First-principles data

cubic Na3ScI6 in Fm-3m, at 1.5 GPa by HSE06 -> calculated band-gap energy 3.23 eV